{"compound": "tetragonal NbZr2CN2", "space_group": "#139", "system": "neutral zirconium vacancy (V(Zr)), simulation box of 30 atoms", "method": "PBEsol", "density of states N(E) averaged over approximately EF ± 0.4 eV [states/eV per atom]": 0.263}
{"compound": "ScAuIn", "space_group": "P63/mmc", "system": "(11-20) surface, 9.5 Å film", "method": "HISS", "density of states N(E) averaged over approximately EF ± 0.2 eV [states/eV per atom]": 0.521}